Task: estimate the RPBE + harmonic transition-state theory on rescaled r2SCAN geometries and vibrations result for B$_\text{i}$ migration in Ru$_2$Al$_3$ (I4/mmm, no. 139) (in the fastest direction, within the (001) plane) (remark: not checked against measurements).
Answer: common logarithm of the diffusion constant in m² s⁻¹ at 100 °C -28.9, common logarithm of the diffusion constant in m² s⁻¹ at 400 °C -18.8, common logarithm of the diffusion constant in m² s⁻¹ at 800 °C -14.1, apparent activation energy of the diffusion coefficient at 400 °C 1.69 eV and log10 D$_0$ (D$_0$ in m²/s, T = 400 °C) -6.1

Task: estimate the detailed balance with unit sticking on optB88-vdW//rev-vdW-DF2 result for HI on η2-CuAl(001), Al/Cu termination, axes chosen so that b < c < a (remark: the same calculation in rev-vdW-DF2 missed its lab check on binding energies; some starts fell apart, so it may be short-lived).
Answer: log10 of the desorption rate constant in s⁻¹ at 200 °C 10.5, log10 of the desorption rate constant in s⁻¹ at 300 °C 11.1 and log10 of the desorption rate constant in s⁻¹ at 400 °C 11.6

Q: What does GGA-PBEsol give for (Be, Sb) co-doped rutile TiO$_2$ with 1 Be and 2 Sb on Ti sites in 16 formula units (lowest arrangement found, stress-free, space group P1) (remark: not checked against measurements; the rutile cell is partly reconstructed; the rutile cell can't hold a distortion that may lower it)?
A: The softest optical mode frequency at Γ (48 atoms per cell, LO-TO splitting not included) is 61 cm^-1 and the maximum zone-center optical frequency ω$_{max}$ for the 48-atom cell excluding LO-TO splitting is 859 cm^-1.

Task: estimate the B3LYP-D4/C-PCM result for the aqueous-phase silicon–carbon bond oxidation of Si(OSiH$_3$)(OH)$_2$-CH$_3$ (a model cluster for a low-dielectric-constant organosilicate) with H$_2$SO$_5$ as the oxidant (3 further explicit waters, etchant at 1 mol/L, its parts already together, multistep oxidation) (remark: this method missed its lab check).
Answer: Gibbs free energy at 25 °C of the upper point relative to the lower point (points taken from the ωB97M-V barrier) 127.5 kJ mol⁻¹

Q: What does r2SCAN+rVV10 give for a regular Hf-O bond near the interface of HfO2 on In-terminated InAs(001) (3.2 Å into the amorphous HfO2 from interface 1, the upper cation-terminated (001) face of InAs against HfO2, total charge 0, reaction: among the atoms of Hf-O + H2, a step that breaks In-O, In-O, O-Hf, O-Hf, Hf-O and H-H and forms In-O, In-H, O-Hf, O-H, O-Hf, Hf-O and Hf-O) (remark: one path at one site in one model; not checked against measurements)?
A: The energy difference between final and initial states, E$_f$ − E$_i$ is 0.32 eV.

Q: What does RPBE//rev-vdW-DF2 give for MoSi$_2$(s) formation via MoCl$_5$(g) + 13/3 SiH$_3$Cl(g) → MoSi$_2$(s) + 7/3 SiCl$_4$(g) + 13/2 H$_2$(g) (remark: this method missed its lab check, putting depositions too far uphill)?
A: The electronic reaction energy ΔE$_r$ is -4.37 eV, the free energy of reaction, ΔG$_r$, at 200 °C and a partial pressure of 1 bar for each gas is -5.78 eV, the free energy of reaction, ΔG$_r$, at 300 °C and a partial pressure of 1 bar for each gas is -6.03 eV and the free energy of reaction, ΔG$_r$, at 400 °C and a partial pressure of 1 bar for each gas is -6.28 eV.

Q: What does r2SCAN with half a core hole give for an O atom (neighbours Ga at 1.88 Å (which has 4 O), In at 2.17 Å (5 O), In at 2.19 Å (6 O), In at 2.29 Å (6 O)) in amorphous In-Ga mixed oxide with a molar In-to-Ga ratio of 3:1 (defect-free, quenched sample 5, 1 eV broadening, energy scale calibrated to ZnO's measured peak) (remark: such values missed their lab check; a learned potential made the glass)?
A: The oxygen K-edge photoabsorption onset (defined by σ reaching 0.25 Mb) is 532.39 eV, the centre of gravity of the oxygen K-edge X-ray absorption spectrum over 528–548 eV is 538.71 eV, the O K-edge XAS peak position (1st of 2 peaks) is 534.3 eV and the O K-edge absorption peak energy (2nd of 2 peaks) is 538.2 eV.

Q: What does HSE06-D3(BJ)//r2SCAN+rVV10 give for the etch step *HfF4 + HF(g) → *HfF4-F + H (on 1 O), where F is shared with Hf (HF splitting its H-F bond) on a-HfO$_2$ surface, F surface density 6.7 nm⁻² (at a site where one Hf atom starts bonded to O at 1.96, O at 2.03, O at 2.03, F at 2.16, F at 2.18, F at 2.25, F at 2.43 Å, 1.19 nm² cell) (remark: not checked against measurements; a barrierless path may exist; a higher saddle may lie on the way; one patch of a glass that a learned potential made; one site of one small amorphous model; the saddle covers only a later part of the step; the surface is metastable, as it has a lower form)?
A: The energy barrier from the adsorbed state is 0.38 eV and the transition-state energy relative to the separated reactants is -0.69 eV.

Q: What does RPBE on r2SCAN+rVV10 geometries give for a ferroelectric Pca2_1 Hf$_{0.5}$Zr$_{0.5}$O$_2$(001) film sandwiched between Ti-terminated TiN(111) electrodes under short-circuit conditions (8 cation planes thick, ordered alloy, rock-salt TiN strained to fit the film, abrupt single-domain model, polarization counted from cubic fluorite, with La in place of all the outermost cations and 1/2 O removed for each outermost cation at its top interface, polarized away from the top interface) (remark: not checked against measurements; the film became distorted at an interface)?
A: The out-of-plane electric field E$_z$ inside the film (negative if antiparallel to P) is -7.8 MV/cm.

Task: estimate the r2SCAN meta-GGA result for a Ga atom (neighbours O at 1.85, 1.86, 1.87 and 1.87 Å; nearest metal In at 3.03 Å; 4.89 Å from the defect) at an O vacancy holding one H (charge 0; as H on metal; the missing O was bonded to 2 In and 1 Ga; nearest metals Ga at 1.8 Å, In at 2.4 Å, In at 2.5 Å, Ga at 3.1 Å and Zn at 3.2 Å) in amorphous In-Ga-Zn-O (In:Ga:Zn = 3:1:2) (remark: not checked against measurements; a learned potential made the glass; it may ionize in a larger cell; this method's Ga and In couplings were 30 to 70% too small in two measured radicals; the isotropic part lacks core polarization; this form is never the stable one in HSE06).
Answer: isotropic ⁶⁹Ga hyperfine interaction A$_{iso}$ 113 MHz, smallest-magnitude ⁶⁹Ga A-tensor principal value 109 MHz, principal ⁶⁹Ga HFCC (middle in magnitude) 110 MHz and principal value of A(⁶⁹Ga) with the largest magnitude 120 MHz

Task: estimate the r2SCAN + T-matrix and Boltzmann transport result for aluminum-site chromium in aluminum arsenide (charge -1, 4 unpaired electrons, no free-carrier scattering, 1e20 defects/cm³, 300 K, relaxation-time approximation) (remark: this method missed its lab check on dopants that give free carriers; the defect's scattering is probably a little low; leaves out scattering by the defect's spin or reorientation).
Answer: 50% accumulation frequency of the lattice thermal conductivity 2.9 THz and phonon mean free path at 50% cumulative thermal conductivity 60 nm

Q: What does r2SCAN meta-GGA give for a free-standing 1.08 nm diameter [2-1-10] nanowire of Ni2Al3 (P-3m1) (27 atoms per repeat, as Al16Ni11)?
A: The mean bond-length relaxation (d$_{relaxed}$ − d$_{ideal}$)/d$_{ideal}$ from the ideal cut is -1.0 % and the maximum wire width measured from nucleus to nucleus is 9.7 Å.

Task: estimate the G0W0@ωB97X-D3(BJ)//ωB97X-D3(BJ) result for gaseous Sb(OMe)2 (name: dimethoxoantimony) (remark: not checked against measurements).
Answer: negative of the energy of occupied level 13 relative to vacuum, counted from the highest, degenerate levels grouped 15.8 eV, negative of the energy of occupied level 14 relative to vacuum, counted from the highest, degenerate levels grouped 17.7 eV, negative of the energy of occupied level 15 relative to vacuum, counted from the highest, degenerate levels grouped 18.1 eV, negative of the energy of occupied level 16 relative to vacuum, counted from the highest, degenerate levels grouped 22.1 eV, negative of the energy of occupied level 17 relative to vacuum, counted from the highest, degenerate levels grouped 22.3 eV and negative of the energy of occupied level 18 relative to vacuum, counted from the highest, degenerate levels grouped 30.3 eV

Q: What does ωB97M-V//ωB97X-D3(BJ) give for the gas-phase dissociative ionization e⁻ + Pt(MeCp)Me2(NH2) → Pt(MeCp)Me2 + NH2⁺ + 2 e⁻ (remark: not checked against measurements)?
A: The thermochemical threshold at 0 K is 13.19 eV.

Q: What does rev-vdW-DF2//r2SCAN+rVV10 give for EtSH adsorbed on amorphous Ta2O5 with 4.7 OH per nm² (coverage 0.79 per nm², intact) (remark: not checked against measurements; one small patch, and a learned potential made the glass; the surface is metastable, as it has a lower form)?
A: The binding energy to the surface (negative if bound) is -0.79 eV.

Q: What does TASK on r2SCAN geometries give for SiGe (F-43m) with O on 6.25% of the Ge sites (1.5×10²¹ cm⁻³) (ordered alloy, periodic array of neutral dopants, at the undoped r2SCAN lattice, site symmetry mm2, no spin-orbit coupling) (remark: not checked against measurements; the host is distorted throughout the cell; its carriers are neither clearly free nor bound; the valence band edge is ill-defined)?
A: The computed centre of gravity of the impurity band in the band gap above the top of the valence band is 0.62 eV, the computed offset from the valence band maximum to the bottom of the in-gap dopant band is 0.33 eV, the computed in-gap impurity band top (VBM = 0) is 1.08 eV, the electron occupancy of the impurity band in the bandgap is 0.0 %, the O-projected weight of the in-gap impurity band is 2 % and the degree of localisation of the in-gap impurity band on the atoms neighbouring O is 42 %.